{"compound": "FeO6SnSr2", "space_group": "#14", "method": "r²SCAN+U", "largest local moment [μ_B]": 3.55, "magnetization [T]": 0.38, "magnitude of the spin polarisation P at the Fermi energy [%]": 100, "energy gain of the FM state over the most stable alternative spin configuration [meV per magnetic atom]": 28}
{"compound": "potassium ozonide (KO3)", "space_group": "#63", "method": "r2SCAN", "remark": "the magnetic order is undecided", "largest local moment [μ_B]": 0.30, "magnetization [T]": 0.00, "energy gain of the FM state over the most stable alternative spin configuration [meV per magnetic atom]": 0.0}
{"compound": "Co2Cs5F12", "space_group": "#10", "method": "r²SCAN+U", "largest local moment [μ_B]": 3.12, "magnetization [T]": 0.15}
{"compound": "Ba3BiF5Mn", "space_group": "#166", "method": "r²SCAN+U", "largest local moment [μ_B]": 4.48, "magnetization [T]": 0.00, "energy gain of the FM state over the most stable alternative spin configuration [meV per magnetic atom]": -149}
{"compound": "AlMn2Rh4Si", "space_group": "#141", "method": "r2SCAN", "largest local moment [μ_B]": 3.80, "magnetization [T]": 1.00, "magnitude of the spin polarisation P at the Fermi energy [%]": 52, "energy gain of the FM state over the most stable alternative spin configuration [meV per magnetic atom]": 103}
{"compound": "Au2F6Li", "space_group": "#15", "method": "r2SCAN", "largest local moment [μ_B]": 0.47, "magnetization [T]": 0.00, "energy gain of the FM state over the most stable alternative spin configuration [meV per magnetic atom]": -3}
{"compound": "Cu2O2Rb", "space_group": "#63", "method": "r2SCAN", "remark": "the magnetic order is undecided", "largest local moment [μ_B]": 0.57, "magnetization [T]": 0.00, "energy gain of the FM state over the most stable alternative spin configuration [meV per magnetic atom]": 0.0}
{"compound": "manganese(II) oxide (MnO)", "space_group": "#221", "lab value": "MnO (rock-salt, Fm-3m): ordered moment 4.7 μB (for Mn)", "method": "r²SCAN+U", "largest local moment [μ_B]": 4.30, "magnetization [T]": 0.00, "energy gain of the FM state over the most stable alternative spin configuration [meV per magnetic atom]": -218}